Simulation summary

unsupported (100) nanosheet comprising 8 cationic layers of t-ZrO2 (P42/nmc), indexed with a = 3.6 Å, b = 3.6 Å, c = 5.2 Å, 1 × (O → 2 Cl) per 37 Å² surface cell on each side
functional: r²SCAN+rVV10
remark: not checked against measurements
average cation Bader charge in cation layer 1 from the surface (averaged over both surfaces): 2.60 e
average cation Bader charge in cation layer 2 from the surface (averaged over both surfaces): 2.67 e
average cation Bader charge in cation layer 3 from the surface (averaged over both surfaces): 2.68 e
average cation Bader charge in cation layer 4 from the surface (averaged over both surfaces): 2.69 e

free-standing (001) slab of monoclinic (P21/c) HfO2 with 2 cation layers, 2 H2O adsorbed on each surface per 26 Å² cell
functional: r²SCAN+rVV10
remark: not checked against measurements
average cation Bader charge in cation layer 1 from the surface (averaged over both surfaces): 2.65 e